Relaxed structures from a DFT study of Sc on Si's site at the Si core of the Frank partial of vacancy type in SiC (P63mc)

They can include metastable forms and reference structures, such as a clean host or a free molecule. Learned potentials proposed many of the starting structures, and made any amorphous part.

The defect in the dipole's cell (C360ScSi359, charge -1), relaxed in r2SCAN:
720
Lattice="15.9459 -19.0004 0.0069 16.0182 19.0004 0.1043 0 0 12.3107" pbc="T T T"
C 15.935 -9.074 0.032
Si 19.472 -8.438 0.046
C 14.194 -6.486 0.046
Si 24.8 -8.034 0.066
C 19.477 -6.552 0.062
Si 15.979 -5.93 0.06
Si 21.232 -5.873 0.069
C 16.025 -4.06 0.087
C 21.239 -4.014 0.082
C 10.708 -3.705 0.062
Si 17.788 -3.44 0.088
Si 12.547 -3.334 0.091
Si 22.973 -3.339 0.097
C 17.861 -1.567 0.11
C 23.075 -1.481 0.131
Si 16.124 -0.935 0.127
Si 21.304 -0.932 0.115
C 28.136 -0.364 0.141
C 16.114 0.93 0.146
C 21.244 0.903 0.106
Si 19.518 1.546 0.114
C 8.987 2.865 0.116
C 24.689 3.147 0.118
C 14.291 3.411 0.142
C 19.494 3.418 0.108
Si 10.732 3.747 0.144
Si 21.259 3.974 0.102
Si 16.032 4.056 0.124
C 10.688 5.606 0.109
Si 7.117 5.747 0.066
C 16.011 5.929 0.106
Si 12.458 6.376 0.109
Si 17.773 6.568 0.098
C 7.128 7.655 0.065
C 12.468 8.255 0.093
C 17.77 8.46 0.085
Si 10.66 8.685 0.086
Si 15.994 9.076 0.086
C 10.664 10.568 0.071
C 12.688 -1.509 0.165
Si 10.978 -0.868 0.22
Si 14.383 1.551 0.177
C 11.041 0.92 0.278
Si 24.309 1.372 0.341
Si 9.221 1.025 0.39
Si 6.354 0.231 1.227
C 7.999 -3.316 1.409
Si 4.459 -2.306 1.429
C 4.495 -0.358 1.357
C 16.783 -16.756 1.489
C 18.619 -14.201 1.528
C 13.235 -14.035 1.522
Si 15.031 -13.491 1.526
C 15.044 -11.569 1.549
C 9.732 -11.082 1.534
Si 13.288 -10.819 1.545
C 7.946 -8.382 1.51
Si 11.515 -8.143 1.544
C 6.166 -5.673 1.483
Si 7.971 -5.223 1.467
C 2.633 -2.904 1.462
Si 0.795 0.318 1.455
C 6.349 2.286 1.482
Si 2.661 2.875 1.48
Si 20.405 -13.519 1.551
C 20.402 -11.588 1.575
Si 18.607 -10.999 1.564
C 18.598 -9.099 1.58
C 13.267 -8.925 1.558
C 23.927 -8.745 1.604
Si 16.828 -8.458 1.576
Si 22.119 -8.307 1.596
C 16.841 -6.569 1.596
C 22.118 -6.442 1.606
C 11.519 -6.261 1.557
Si 18.607 -5.94 1.604
Si 13.338 -5.83 1.587
Si 23.869 -5.718 1.613
C 18.638 -4.069 1.623
C 13.395 -3.981 1.626
C 23.846 -3.906 1.62
Si 15.179 -3.417 1.631
Si 20.387 -3.411 1.626
Si 9.817 -3.009 1.604
Si 25.49 -2.968 1.612
C 29.131 -2.964 1.615
C 20.462 -1.554 1.649
Si 24.208 -1.102 1.62
C 30.921 -0.312 1.588
C 25.309 0.433 1.6
Si 27.231 0.507 1.61
Si 22.19 1.512 1.624
C 27.373 2.522 1.61
Si 29.188 3.021 1.607
Si 8.036 3.308 1.629
C 22.094 3.37 1.645
C 8.029 5.219 1.616
C 23.932 5.675 1.638
C 18.643 5.928 1.636
Si 25.758 6.021 1.635
Si 9.777 6.099 1.641
Si 15.126 6.536 1.643
Si 20.421 6.499 1.631
C 9.798 7.983 1.627
Si 7.983 8.376 1.606
C 15.124 8.422 1.628
C 20.421 8.386 1.62
Si 23.995 8.727 1.624
Si 13.33 8.943 1.629
Si 18.659 9.073 1.621
C 13.32 10.842 1.614
C 18.645 10.972 1.61
Si 11.511 11.306 1.608
Si 22.204 11.416 1.607
Si 16.861 11.629 1.61
C 11.497 13.224 1.6
C 16.846 13.55 1.598
Si 13.229 14.082 1.607
Si 18.642 14.172 1.588
Si 14.984 16.749 1.59
C 15.271 -1.553 1.667
Si 13.546 -0.914 1.701
Si 18.715 -0.938 1.653
C 13.563 0.928 1.729
C 18.686 0.926 1.658
Si 16.954 1.562 1.677
C 11.677 3.323 1.693
C 16.895 3.438 1.662
Si 23.88 3.835 1.654
Si 13.409 3.99 1.678
Si 18.646 4.05 1.651
C 13.371 5.841 1.65
C 9.948 -1.177 1.789
Si 11.825 1.508 1.79
C 8.763 -0.068 2.039
C 7.283 -0.56 2.61
Si 7.181 -2.51 2.904
Si 3.569 0.304 2.933
C 14.05 -16.693 3.04
Si 15.876 -16.101 3.036
Si 8.849 -7.845 3.048
C 8.833 -5.946 3.024
Si 5.315 -4.947 3.015
C 5.349 -3.003 2.977
C 1.73 -0.327 2.98
C 3.588 2.237 3.01
Si 5.403 2.908 3.031
C 15.917 -14.172 3.062
Si 17.713 -13.558 3.071
Si 12.388 -13.292 3.065
C 17.719 -11.638 3.097
C 12.389 -11.375 3.081
Si 15.943 -10.97 3.092
Si 21.265 -10.886 3.123
Si 10.641 -10.561 3.074
C 15.936 -9.073 3.109
C 21.252 -8.999 3.129
C 10.603 -8.669 3.078
Si 14.178 -8.364 3.103
Si 19.473 -8.437 3.124
Si 24.802 -8.042 3.148
C 14.194 -6.486 3.124
C 19.48 -6.549 3.14
C 24.805 -6.174 3.15
Si 15.98 -5.93 3.137
Si 21.236 -5.868 3.146
Si 10.661 -5.569 3.095
Si 26.524 -5.259 3.149
C 10.708 -3.704 3.139
C 26.495 -3.33 3.148
Si 28.176 -2.335 3.143
C 28.102 -0.274 3.15
Si 29.983 0.349 3.128
C 5.384 4.872 3.082
Si 7.117 5.747 3.143
C 7.128 7.654 3.143
C 10.666 10.564 3.148
C 21.305 10.848 3.148
Si 19.54 11.585 3.146
C 14.155 13.483 3.145
C 19.532 13.505 3.13
Si 15.935 14.183 3.137
C 15.915 16.11 3.126
Si 17.735 16.748 3.106
C 16.026 -4.06 3.165
C 21.25 -4.005 3.158
Si 17.79 -3.438 3.166
Si 12.547 -3.334 3.168
Si 22.991 -3.32 3.155
C 17.861 -1.566 3.189
C 12.687 -1.509 3.242
C 23.152 -1.43 3.16
Si 16.126 -0.935 3.206
Si 21.353 -0.907 3.172
C 16.122 0.93 3.222
C 21.28 0.914 3.181
Si 24.491 1.258 3.206
Si 19.549 1.542 3.193
C 8.987 2.866 3.193
C 24.728 3.106 3.159
Si 26.558 3.329 3.154
C 14.292 3.41 3.219
C 19.494 3.417 3.189
Si 10.732 3.747 3.222
Si 21.256 3.976 3.186
Si 16.033 4.055 3.201
C 26.612 5.262 3.165
C 10.688 5.605 3.187
C 21.278 5.847 3.173
C 16.011 5.929 3.183
Si 23.075 6.339 3.17
Si 12.458 6.375 3.186
Si 17.773 6.567 3.174
C 23.076 8.214 3.164
C 12.47 8.252 3.17
C 17.77 8.46 3.162
Si 10.662 8.683 3.164
Si 21.322 8.956 3.158
Si 15.994 9.075 3.164
C 15.978 10.976 3.152
Si 14.179 11.548 3.152
Si 10.977 -0.868 3.298
Si 14.388 1.551 3.255
C 11.04 0.92 3.355
Si 9.22 1.025 3.468
Si 6.355 0.231 4.305
C 4.497 -0.357 4.435
Si 7.971 -5.223 4.545
C 7.999 -3.316 4.487
C 2.635 -2.905 4.539
Si 4.46 -2.306 4.507
Si 0.798 0.32 4.533
C 16.788 -16.754 4.569
C 18.619 -14.201 4.606
C 13.241 -14.032 4.6
Si 15.035 -13.488 4.606
Si 20.406 -13.519 4.629
C 15.046 -11.567 4.627
C 9.734 -11.089 4.608
Si 18.608 -10.998 4.642
Si 13.289 -10.819 4.623
C 13.267 -8.925 4.636
C 7.948 -8.38 4.587
Si 11.515 -8.141 4.622
C 11.519 -6.26 4.635
C 6.166 -5.673 4.561
C 6.349 2.286 4.56
Si 2.664 2.876 4.56
C 20.402 -11.589 4.654
C 18.598 -9.098 4.658
C 23.926 -8.75 4.683
Si 16.829 -8.458 4.654
Si 22.119 -8.308 4.673
C 16.843 -6.568 4.674
C 22.119 -6.441 4.683
Si 18.609 -5.938 4.681
Si 13.338 -5.829 4.664
Si 23.869 -5.712 4.686
C 18.644 -4.065 4.699
C 13.395 -3.98 4.703
C 23.846 -3.895 4.69
Si 15.178 -3.417 4.708
Si 20.396 -3.403 4.698
Si 9.816 -3.009 4.682
Si 25.494 -2.964 4.689
C 29.121 -2.942 4.681
C 15.268 -1.553 4.743
C 20.488 -1.544 4.711
Si 24.236 -1.078 4.689
Si 18.732 -0.937 4.722
C 30.912 -0.31 4.664
C 25.365 0.441 4.674
Si 27.237 0.528 4.679
C 18.7 0.926 4.737
Si 22.262 1.477 4.729
C 27.386 2.53 4.691
Si 29.198 3.028 4.689
Si 8.036 3.308 4.707
C 22.112 3.345 4.715
C 16.894 3.438 4.74
Si 23.895 3.8 4.697
Si 18.643 4.05 4.725
C 8.029 5.219 4.694
C 23.94 5.654 4.7
C 13.372 5.841 4.728
C 18.641 5.928 4.714
Si 25.762 6.009 4.704
Si 9.777 6.098 4.719
Si 15.127 6.535 4.72
Si 20.416 6.506 4.706
C 9.799 7.982 4.705
Si 7.983 8.373 4.685
C 15.125 8.42 4.706
C 20.417 8.39 4.698
Si 23.996 8.731 4.699
Si 13.331 8.94 4.706
Si 18.657 9.074 4.698
C 13.321 10.837 4.692
C 18.644 10.973 4.687
Si 11.513 11.301 4.688
Si 22.204 11.416 4.685
Si 16.861 11.629 4.688
C 11.5 13.217 4.682
C 16.848 13.55 4.676
Si 13.226 14.085 4.68
Si 18.643 14.171 4.666
Si 14.983 16.751 4.664
Si 13.545 -0.914 4.777
C 13.564 0.928 4.805
Si 16.964 1.561 4.754
C 11.678 3.323 4.771
Si 13.41 3.99 4.755
C 9.948 -1.177 4.867
Si 11.826 1.508 4.867
C 8.763 -0.068 5.117
C 7.283 -0.56 5.688
Si 7.181 -2.51 5.982
Si 3.568 0.304 6.01
C 14.05 -16.693 6.12
Si 15.875 -16.101 6.117
C 15.917 -14.173 6.141
Si 17.713 -13.558 6.15
Si 12.387 -13.294 6.143
Si 10.64 -10.562 6.148
Si 8.849 -7.845 6.126
C 8.833 -5.946 6.102
Si 5.315 -4.948 6.093
C 5.349 -3.003 6.055
C 1.73 -0.327 6.057
Si 24.499 1.257 6.129
C 3.588 2.237 6.09
Si 5.403 2.908 6.11
C 17.719 -11.638 6.175
C 12.388 -11.377 6.158
Si 15.943 -10.97 6.171
Si 21.265 -10.886 6.201
C 15.936 -9.073 6.187
C 21.252 -8.999 6.207
C 10.603 -8.67 6.155
Si 14.178 -8.364 6.181
Si 19.473 -8.437 6.202
Si 24.802 -8.042 6.223
C 14.194 -6.486 6.201
C 19.48 -6.549 6.218
C 24.804 -6.174 6.223
Si 15.98 -5.93 6.215
Si 21.236 -5.868 6.222
Si 10.661 -5.569 6.174
Si 26.524 -5.259 6.227
C 16.026 -4.06 6.241
C 21.25 -4.005 6.233
C 10.708 -3.704 6.217
Si 17.789 -3.438 6.239
Si 12.547 -3.334 6.246
Si 22.991 -3.32 6.226
C 26.494 -3.33 6.228
Si 28.175 -2.335 6.221
C 23.153 -1.429 6.227
C 28.097 -0.274 6.206
Si 29.981 0.349 6.212
C 24.72 3.102 6.234
Si 26.556 3.326 6.235
Si 21.254 3.98 6.243
C 5.384 4.872 6.161
C 26.609 5.259 6.241
Si 7.117 5.747 6.222
C 21.277 5.849 6.241
Si 23.075 6.339 6.231
C 7.128 7.654 6.221
C 23.076 8.214 6.234
C 12.47 8.252 6.248
C 17.77 8.46 6.24
Si 10.662 8.683 6.242
Si 21.322 8.956 6.234
Si 15.994 9.075 6.242
C 10.666 10.564 6.228
C 21.305 10.847 6.225
C 15.978 10.976 6.229
Si 14.179 11.548 6.227
Si 19.54 11.585 6.223
C 14.155 13.482 6.216
C 19.532 13.505 6.207
Si 15.935 14.183 6.212
C 15.915 16.11 6.199
Si 17.734 16.748 6.182
C 17.861 -1.566 6.256
C 12.687 -1.509 6.32
Si 16.125 -0.934 6.278
Si 21.354 -0.908 6.25
C 16.121 0.93 6.295
C 21.282 0.917 6.277
Si 19.547 1.544 6.275
Si 14.387 1.551 6.33
C 8.987 2.866 6.271
C 14.292 3.411 6.297
C 19.492 3.418 6.262
Si 10.732 3.747 6.299
Si 16.033 4.055 6.278
C 10.688 5.605 6.265
C 16.011 5.929 6.261
Si 12.458 6.375 6.264
Si 17.773 6.567 6.252
Si 10.977 -0.868 6.375
C 11.04 0.92 6.432
Si 9.22 1.025 6.545
Si 6.354 0.231 7.383
C 4.495 -0.358 7.513
C 16.783 -16.756 7.65
C 6.166 -5.674 7.639
Si 7.971 -5.223 7.623
C 7.999 -3.317 7.565
C 2.633 -2.905 7.617
Si 4.459 -2.306 7.585
Si 0.794 0.318 7.61
C 6.349 2.286 7.638
Si 2.661 2.875 7.639
C 18.618 -14.202 7.685
C 13.234 -14.037 7.679
Si 15.03 -13.491 7.685
Si 20.405 -13.519 7.708
C 15.043 -11.57 7.705
C 20.402 -11.588 7.732
C 9.731 -11.083 7.683
Si 18.607 -10.999 7.72
Si 13.287 -10.82 7.701
C 18.598 -9.099 7.735
C 13.266 -8.926 7.714
Si 16.829 -8.458 7.732
C 7.946 -8.382 7.665
Si 11.514 -8.143 7.7
C 11.519 -6.261 7.713
Si 13.338 -5.83 7.742
C 29.13 -2.964 7.747
C 30.919 -0.313 7.739
Si 23.875 3.832 7.747
Si 18.642 14.171 7.743
Si 14.983 16.748 7.738
C 23.927 -8.745 7.762
Si 22.119 -8.307 7.75
C 16.841 -6.569 7.751
C 22.117 -6.442 7.76
Si 18.607 -5.94 7.758
Si 23.869 -5.718 7.759
C 18.638 -4.069 7.775
C 13.395 -3.981 7.78
C 23.845 -3.906 7.761
Si 15.179 -3.417 7.785
Si 20.387 -3.412 7.77
Si 9.817 -3.009 7.759
Si 25.49 -2.97 7.766
C 15.271 -1.553 7.819
C 20.46 -1.554 7.772
Si 24.206 -1.107 7.764
Si 18.713 -0.938 7.792
C 25.29 0.437 7.757
Si 27.223 0.507 7.751
C 18.683 0.927 7.813
Si 22.155 1.522 7.842
Si 16.952 1.562 7.829
C 27.369 2.519 7.772
Si 29.186 3.019 7.771
Si 8.036 3.308 7.785
C 11.677 3.323 7.849
C 16.895 3.438 7.818
C 22.087 3.376 7.786
Si 13.409 3.99 7.833
Si 18.645 4.051 7.802
C 8.029 5.219 7.773
C 23.931 5.672 7.763
C 13.371 5.841 7.806
C 18.643 5.928 7.792
Si 25.756 6.019 7.775
Si 9.777 6.099 7.797
Si 15.127 6.536 7.798
Si 20.42 6.5 7.783
C 9.798 7.983 7.783
Si 7.983 8.376 7.763
C 15.124 8.422 7.784
C 20.42 8.386 7.776
Si 23.994 8.727 7.775
Si 13.33 8.942 7.784
Si 18.659 9.073 7.776
C 13.32 10.842 7.77
C 18.645 10.972 7.765
Si 11.511 11.306 7.768
Si 22.203 11.416 7.763
Si 16.861 11.629 7.765
C 11.497 13.224 7.764
C 16.847 13.55 7.753
Si 13.229 14.082 7.753
C 9.948 -1.177 7.945
Si 13.546 -0.914 7.854
C 13.563 0.928 7.881
Si 11.825 1.508 7.944
C 8.763 -0.068 8.195
C 7.283 -0.56 8.765
Si 24.295 1.37 9.034
C 5.348 -3.004 9.133
Si 7.181 -2.51 9.059
C 1.725 -0.328 9.136
Si 3.565 0.303 9.088
C 14.026 -16.706 9.201
Si 15.859 -16.108 9.196
C 15.911 -14.177 9.218
Si 17.709 -13.561 9.227
Si 12.379 -13.295 9.221
C 12.385 -11.377 9.236
Si 15.941 -10.971 9.249
Si 10.637 -10.565 9.227
C 10.601 -8.672 9.233
Si 8.848 -7.847 9.203
C 8.833 -5.947 9.18
Si 5.314 -4.948 9.171
C 28.13 -0.365 9.215
C 3.587 2.236 9.167
Si 5.402 2.907 9.187
C 5.383 4.871 9.239
C 17.717 -11.64 9.253
Si 21.265 -10.884 9.28
C 15.935 -9.074 9.264
C 21.253 -8.994 9.287
Si 14.178 -8.365 9.258
Si 19.472 -8.438 9.28
Si 24.8 -8.034 9.305
C 19.477 -6.552 9.296
C 14.194 -6.486 9.279
C 24.802 -6.16 9.306
Si 15.979 -5.93 9.292
Si 21.231 -5.873 9.299
Si 10.661 -5.569 9.251
Si 26.521 -5.247 9.311
C 16.025 -4.06 9.319
C 21.239 -4.014 9.309
C 10.708 -3.705 9.295
Si 17.788 -3.44 9.318
Si 12.547 -3.334 9.323
Si 22.973 -3.339 9.286
C 26.488 -3.304 9.311
Si 28.193 -2.329 9.278
C 17.86 -1.567 9.336
C 23.074 -1.479 9.26
Si 21.301 -0.933 9.307
Si 29.949 0.325 9.285
C 8.987 2.866 9.349
C 24.685 3.142 9.276
Si 26.532 3.35 9.308
C 19.491 3.419 9.345
Si 21.255 3.979 9.332
C 26.593 5.274 9.307
C 10.688 5.606 9.343
Si 7.117 5.747 9.299
C 21.279 5.844 9.329
C 16.011 5.929 9.338
Si 23.077 6.33 9.315
Si 12.458 6.376 9.342
Si 17.773 6.568 9.33
C 7.128 7.655 9.299
C 23.078 8.206 9.315
C 12.468 8.255 9.326
C 17.77 8.46 9.318
Si 10.66 8.685 9.319
Si 21.323 8.954 9.313
Si 15.994 9.076 9.319
C 10.664 10.568 9.306
C 21.305 10.846 9.303
C 15.977 10.977 9.307
Si 14.178 11.552 9.307
Si 19.541 11.584 9.301
C 14.154 13.487 9.297
C 19.531 13.504 9.285
Si 15.934 14.184 9.291
C 15.913 16.109 9.278
Si 17.732 16.748 9.26
C 12.688 -1.509 9.397
Si 16.124 -0.934 9.357
C 16.114 0.93 9.374
C 21.231 0.903 9.352
Si 19.509 1.547 9.356
Si 14.383 1.551 9.408
C 14.291 3.411 9.374
Si 10.732 3.747 9.377
Si 16.032 4.056 9.356
Si 10.978 -0.868 9.453
C 11.04 0.92 9.51
Si 9.221 1.025 9.623
Si 6.354 0.231 10.46
C 7.999 -3.317 10.642
C 4.495 -0.358 10.591
C 16.78 -16.759 10.724
C 7.946 -8.383 10.743
C 6.166 -5.674 10.716
Si 7.971 -5.223 10.701
C 2.633 -2.905 10.694
Si 4.459 -2.307 10.662
Si 0.785 0.316 10.687
C 6.349 2.286 10.716
Si 2.659 2.874 10.715
C 18.617 -14.203 10.761
C 13.232 -14.034 10.756
Si 15.025 -13.492 10.761
Si 20.404 -13.52 10.785
C 15.043 -11.569 10.783
C 20.401 -11.589 10.809
C 9.728 -11.09 10.764
Si 18.606 -11 10.797
Si 13.287 -10.82 10.778
C 18.597 -9.1 10.813
C 13.266 -8.926 10.791
C 23.927 -8.745 10.839
Si 16.828 -8.459 10.809
Si 22.123 -8.298 10.828
Si 11.514 -8.143 10.777
C 16.84 -6.57 10.829
C 22.127 -6.423 10.838
C 11.519 -6.261 10.79
Si 18.606 -5.941 10.836
Si 13.338 -5.83 10.82
Si 23.88 -5.678 10.841
C 23.858 -3.832 10.846
Si 9.817 -3.009 10.837
Si 25.506 -2.873 10.845
C 29.122 -2.946 10.836
C 30.902 -0.32 10.819
Sc 26.869 0.4 10.841
C 24.003 0.778 10.846
C 27.303 2.626 10.849
Si 29.142 3.011 10.845
C 8.029 5.219 10.85
Si 7.983 8.377 10.84
C 13.32 10.842 10.847
C 18.644 10.973 10.843
Si 11.512 11.307 10.843
Si 22.203 11.415 10.84
Si 16.861 11.63 10.843
C 11.498 13.224 10.837
C 16.846 13.55 10.831
Si 13.226 14.091 10.835
Si 18.642 14.171 10.821
Si 14.979 16.747 10.819
C 18.637 -4.069 10.854
C 13.395 -3.981 10.858
Si 15.179 -3.417 10.863
Si 20.387 -3.415 10.853
C 15.271 -1.553 10.898
C 20.465 -1.555 10.866
Si 23.923 -1.048 10.851
Si 13.546 -0.914 10.933
Si 18.71 -0.94 10.878
C 18.667 0.924 10.893
Si 22.112 1.455 10.879
Si 16.941 1.561 10.91
Si 8.036 3.308 10.863
C 11.677 3.323 10.926
C 22.107 3.312 10.869
C 16.892 3.439 10.896
Si 23.886 3.791 10.856
Si 13.409 3.991 10.911
Si 18.641 4.053 10.883
C 23.929 5.643 10.856
C 13.371 5.842 10.884
C 18.642 5.929 10.87
Si 25.753 6.01 10.86
Si 9.777 6.099 10.874
Si 15.127 6.536 10.876
Si 20.419 6.503 10.863
C 9.798 7.983 10.86
C 15.124 8.422 10.861
C 20.42 8.388 10.854
Si 23.994 8.726 10.855
Si 13.33 8.943 10.862
Si 18.658 9.074 10.854
C 9.949 -1.177 11.022
C 13.563 0.928 10.96
Si 11.825 1.508 11.022
C 8.763 -0.068 11.272
C 7.283 -0.56 11.843
Si 7.181 -2.51 12.137
Si 5.314 -4.948 12.248
C 5.348 -3.003 12.21
C 1.725 -0.328 12.212
Si 3.565 0.303 12.165
C 3.587 2.236 12.243
C 14.027 -16.705 12.269
Si 15.859 -16.108 12.267
C 15.911 -14.177 12.294
Si 17.709 -13.561 12.304
Si 12.38 -13.294 12.297
C 17.717 -11.64 12.33
C 12.386 -11.376 12.314
Si 15.942 -10.971 12.325
Si 10.638 -10.564 12.305
C 10.602 -8.671 12.31
Si 14.178 -8.364 12.336
Si 8.848 -7.847 12.281
C 8.833 -5.947 12.257
Si 10.661 -5.569 12.329
Si 5.402 2.907 12.264
C 5.383 4.871 12.315
Si 17.732 16.748 12.338
Si 21.265 -10.884 12.355
C 21.254 -8.994 12.36
C 24.802 -6.16 12.377
Si 26.521 -5.246 12.377
C 26.489 -3.303 12.377
Si 28.194 -2.329 12.397
Si 29.951 0.325 12.365
Si 26.535 3.353 12.393
C 26.595 5.277 12.41
C 21.28 5.841 12.398
Si 23.078 6.33 12.398
C 23.078 8.207 12.393
Si 21.324 8.954 12.391
C 21.306 10.846 12.381
C 15.977 10.977 12.385
Si 14.178 11.552 12.384
Si 19.541 11.584 12.379
C 14.154 13.487 12.375
C 19.531 13.504 12.363
Si 15.934 14.184 12.369
C 15.913 16.109 12.357
